Simulation summary

Crystal & System & Functional & Remark & O 1s binding energy shift without final-state effects, relative to the O average in the defect-free film [eV] & ΔEB(O 1s, initial state) with respect to the same site in the defect-free cell [eV] \\
\hline
amorphous In-Ga oxide (In:Ga = 1:2) & O atom (bonded to 3 In and 1 Ga; to 2 In and 1 Ga without the defect; 2.75 Å from the defect) at interstitial H (charge -1; as H on metal; nearest metals Ga at 1.7 Å, In at 1.9 Å, Ga at 3.0 Å, Ga at 3.3 Å and In at 3.3 Å) & DFT-r2SCAN & not checked against measurements; a learned potential made the glass; usually not the lowest form at this charge; without the cell's charged background, about 0.2 eV higher per unit of positive charge; with the core hole its sign may differ & 0.03 & -0.01 \\